First-principles data

| compound | symmetry | system | method | result |
|---|---|---|---|---|
| C4Ge3Si | #6 | - | r²SCAN | lattice parameter a 4.643 Å; unit-cell edge length b 2.869 Å; cell length c 7.331 Å |
| GaIn3Te4 | #65 | Hg_Ga, 1 out of 4 | r²SCAN | lattice parameter a 8.707 Å; unit-cell edge length b 12.33 Å; cell length c 4.363 Å; average bond length at the dopant site (6 nearest neighbors) 3.121 Å; volumetric strain based on volume per atom 0.480 % |